First-principles data

* gas-phase dissociative electron attachment e⁻ + Co(EtCp)H → CoH⁻ + EtCp: B2GP-PLYP-D3(BJ)//ωB97X-D3(BJ) (remark: not checked against measurements; a ground state's spin is unsure) thermochemical threshold at 0 K 2.99 eV
* gas-phase dissociative electron attachment e⁻ + SiH(OMe)2 → SiH(OMe) + OCH3⁻: PBE0-D3(BJ)//ωB97X-D3(BJ) (remark: not checked against measurements) thermochemical threshold at 0 K 1.92 eV
* dissociative electron attachment to gas-phase RuH(CO)₃ producing RuH(CO)₂⁻ and CO: PBE0-D3(BJ)//ωB97X-D3(BJ) (remark: not checked against measurements) thermochemical threshold at 0 K 0.05 eV
* gas-phase dissociative ionization e⁻ + Fe(CO)4(NCMe) → Fe(CO)3(NCMe) + CO⁺ + 2 e⁻, NCMe: acetonitrile: r2SCAN-D4//ωB97X-D3(BJ) (remark: not checked against measurements; the double hybrid and the other functionals disagree) thermochemical threshold at 0 K 15.26 eV
* gas-phase electron-impact dissociative ionization Si(O)H(OH) + e⁻ → O⁺ + SiH(OH) + 2e⁻: B2GP-PLYP-D3(BJ)//ωB97X-D3(BJ) (remark: not checked against measurements) thermochemical threshold at 0 K 19.96 eV
* gas-phase dissociative ionization e⁻ + Ru(C2Me2)(CO)4 → Ru(C2Me2)(CO)3 + CO⁺ + 2 e⁻, C2Me2: 2-butyne: B2GP-PLYP-D3(BJ)//ωB97X-D3(BJ) (remark: not checked against measurements) thermochemical threshold at 0 K 14.95 eV
* dissociative electron attachment to gas-phase RuF₄ yielding F⁻ and RuF₃: PBE0-D3(BJ)//ωB97X-D3(BJ) (remark: not checked against measurements) thermochemical threshold at 0 K 0.24 eV
* gas-phase dissociative ionization e⁻ + InH2(NHtBu) → InH2 + NHtBu⁺ (rearranged) + 2 e⁻: B2GP-PLYP-D3(BJ)//ωB97X-D3(BJ) (remark: not checked against measurements) thermochemical threshold at 0 K 8.01 eV
* gas-phase dissociative ionization e⁻ + ZnEt(OtBu) → Zn(OtBu) + C2H5⁺ + 2 e⁻: ωB97M-V//ωB97X-D3(BJ) (remark: not checked against measurements) thermochemical threshold at 0 K 10.98 eV
* reaction AlH₂(NCO)(g) + e⁻ → AlH₂⁺(g) + NCO⁻(g) + e⁻: ωB97M-V//ωB97X-D3(BJ) (remark: not checked against measurements) thermochemical threshold at 0 K 8.86 eV
* gas-phase electron-impact dissociative ionization N(OH) + e⁻ → OH⁺ + N + 2e⁻: r2SCAN-D4//ωB97X-D3(BJ) (remark: not checked against measurements) thermochemical threshold at 0 K 16.18 eV
* dissociative electron attachment to gas-phase RuCl₃(OH) producing RuCl₃⁻ and OH: CCSD(T)//ωB97X-D3(BJ) (remark: not checked against measurements; a large triples correction) thermochemical threshold at 0 K -1.16 eV
* gas-phase dissociative ionization e⁻ + SeH(SiMe3) → SeH + SiMe3⁺ + 2 e⁻: r2SCAN-D4//ωB97X-D3(BJ) (remark: not checked against measurements) thermochemical threshold at 0 K 9.71 eV
* dissociative electron attachment to gas-phase IrHF₂ yielding F⁻ and IrHF: ωB97M-V//ωB97X-D3(BJ) (remark: not checked against measurements; a ground state's spin is unsure) thermochemical threshold at 0 K 1.36 eV
* H-loss channel forming ScH⁻ in DEA to gaseous ScH₂: ωB97M-V//ωB97X-D3(BJ) (remark: not checked against measurements) thermochemical threshold at 0 K 2.11 eV
* AsS⁺ formation from gas-phase AsS₂ (e⁻ + AsS₂ → AsS⁺ + S + 2e⁻): r2SCAN-D4//ωB97X-D3(BJ) (remark: not checked against measurements) thermochemical threshold at 0 K 10.93 eV
* IrFCl₂⁺ formation from gas-phase IrFCl₃ (e⁻ + IrFCl₃ → IrFCl₂⁺ + Cl + 2e⁻): PBE0-D3(BJ)//ωB97X-D3(BJ) (remark: not checked against measurements; a ground state's spin is unsure) thermochemical threshold at 0 K 12.28 eV
* gas-phase dissociative electron attachment e⁻ + SiH3(dmp) → SiH3⁻ + dmp, dmp: 3-dimethylaminopropyl: r2SCAN-D4//ωB97X-D3(BJ) (remark: not checked against measurements) thermochemical threshold at 0 K 2.04 eV
* gas-phase ion-pair formation e⁻ + AlMe(O2CH) → Al(O2CH)⁺ + CH3⁻ + e⁻: r2SCAN-D4//ωB97X-D3(BJ) (remark: not checked against measurements) thermochemical threshold at 0 K 10.17 eV
* gas-phase dissociative electron attachment e⁻ + InMe2(OiPr) → InMe2⁻ + OiPr: r2SCAN-D4//ωB97X-D3(BJ) (remark: not checked against measurements) thermochemical threshold at 0 K 2.08 eV
* reaction ZrHF₃(g) + e⁻ → ZrHF₂⁺(g) + F⁻(g) + e⁻: PBE0-D3(BJ)//ωB97X-D3(BJ) (remark: not checked against measurements) thermochemical threshold at 0 K 11.19 eV
* gas-phase dissociative electron attachment e⁻ + InCl(NEtMe) → In(NEtMe) + Cl⁻: B2GP-PLYP-D3(BJ)//ωB97X-D3(BJ) (remark: not checked against measurements) thermochemical threshold at 0 K -1.15 eV
* dissociative electron ionisation of an isolated CF₃OCF=CF₂ molecule into CF₃OCCF₂⁺, atomic fluorine and 2 outgoing electrons, parent molecule: perfluoro(methyl vinyl ether): CCSD(T)//ωB97X-D3(BJ) thermochemical threshold at 0 K 14.21 eV
* gas-phase dissociative ionization e⁻ + SiMe(NH2)2 → Si(NH2)2⁺ + CH3 + 2 e⁻: B2GP-PLYP-D3(BJ)//ωB97X-D3(BJ) (remark: not checked against measurements) thermochemical threshold at 0 K 9.75 eV
* gas-phase dissociative ionization e⁻ + AlMe2(NCO) → AlMe2 + NCO⁺ + 2 e⁻: r2SCAN-D4//ωB97X-D3(BJ) (remark: not checked against measurements) thermochemical threshold at 0 K 17.01 eV
* the gas-phase ion-pair formation e⁻ + AsFBr → AsF⁺ + Br⁻ + e⁻: r2SCAN-D4//ωB97X-D3(BJ) (remark: not checked against measurements) thermochemical threshold at 0 K 9.02 eV
* the gas-phase ion-pair formation e⁻ + SiMe3(CH2Ph) → SiMe3⁺ + CH2Ph⁻ + e⁻: ωB97M-V//ωB97X-D3(BJ) (remark: not checked against measurements) thermochemical threshold at 0 K 8.72 eV
* gas-phase ion-pair formation e⁻ + AlMe2(iBu) → AlMe2⁻ + iBu⁺ (rearranged) + e⁻: r2SCAN-D4//ωB97X-D3(BJ) (remark: not checked against measurements) thermochemical threshold at 0 K 8.81 eV
* the gas-phase dissociative ionization e⁻ + WClBr → WCl + Br⁺ + 2 e⁻: ωB97M-V//ωB97X-D3(BJ) (remark: not checked against measurements; a ground state's spin is unsure) thermochemical threshold at 0 K 15.56 eV
* dissociative electron attachment to gas-phase PdOCl yielding Cl⁻ and PdO: CCSD(T)//ωB97X-D3(BJ) (remark: not checked against measurements) thermochemical threshold at 0 K -0.40 eV
* gas-phase ion-pair formation e⁻ + AlH2(NHMe) → AlH(NHMe)⁺ + H⁻ + e⁻: r2SCAN-D4//ωB97X-D3(BJ) (remark: not checked against measurements) thermochemical threshold at 0 K 9.70 eV
* the gas-phase ion-pair formation e⁻ + SnMe(CF3) → SnMe⁺ + CF3⁻ + e⁻: B2GP-PLYP-D3(BJ)//ωB97X-D3(BJ) (remark: not checked against measurements) thermochemical threshold at 0 K 7.50 eV